First-principles data

According to r2SCAN meta-GGA, Sc2CrS4 (space group C2/m) has a mean distance from the Cr site to its 6 nearest neighbours of 2.551 Å.

According to r2SCAN meta-GGA, Sc6Cr2InS3 (space group C2/m) (remark: not the ground state) has a mean distance from the Cr site to its 6 nearest neighbours of 3.030 Å.